Relaxed structures from a DFT study of BCl3 adsorbed on bare GaP(110)

They can include metastable forms and reference structures, such as a clean host or a free molecule. Learned potentials proposed many of the starting structures, and made any amorphous part.

A slab (BCl3Ga30P30), relaxed in r2SCAN+rVV10 with the first 24 atoms held:
64
Lattice="11.5331 0 0 0 10.8735 0 0 0 29" pbc="T T F"
P 1.923 1.507 5
P 5.767 1.509 5
P 9.61 1.507 5
P 1.922 6.945 5.001
P 5.767 6.945 5
P 9.611 6.945 5.001
Ga 0 0.376 5.609
Ga 3.845 0.375 5.609
Ga 7.688 0.375 5.609
Ga 0 5.812 5.609
Ga 3.845 5.813 5.609
Ga 7.689 5.813 5.609
Ga 1.923 2.694 7.054
Ga 5.767 2.695 7.055
Ga 9.611 2.694 7.054
P 0 4.058 7.123
P 3.844 4.06 7.124
P 7.689 4.06 7.124
Ga 1.922 8.131 7.055
Ga 5.767 8.131 7.055
Ga 9.611 8.131 7.055
P 0 9.496 7.125
P 3.844 9.496 7.125
P 7.689 9.496 7.125
Ga 3.85 0.025 9.033
Ga 11.527 0.025 9.033
P 1.922 1.399 9.049
P 1.922 6.782 9.017
P 5.776 6.809 9.05
P 9.601 6.809 9.05
Ga 7.689 0.004 9.056
P 5.769 1.393 9.053
P 9.609 1.393 9.052
Ga 3.863 5.428 9.051
Ga 7.688 5.41 9.064
Ga 11.514 5.427 9.05
Ga 1.922 8.22 10.872
P 3.856 9.524 10.926
P 11.521 9.524 10.927
P 7.688 4.005 10.983
P 0.002 4.062 10.988
P 3.842 4.062 10.988
Ga 5.761 8.14 11.024
Ga 9.616 8.14 11.024
P 7.688 9.497 10.982
Ga 5.749 2.644 11.092
Ga 9.628 2.644 11.092
Ga 1.922 2.672 11.074
Ga 7.688 0.358 12.541
Ga 3.965 5.795 12.512
Ga 7.688 5.767 12.466
Ga 11.413 5.795 12.512
Ga 0.057 0.222 12.657
Ga 3.785 0.221 12.658
P 1.923 6.922 12.876
P 5.736 1.442 13.129
P 9.64 1.441 13.129
P 1.921 1.523 13.096
P 5.822 6.969 13.115
P 9.555 6.968 13.115
B 1.923 8.162 14.458
Cl 0.374 9.28 14.483
Cl 3.471 9.284 14.481
Cl 1.926 7.175 15.969
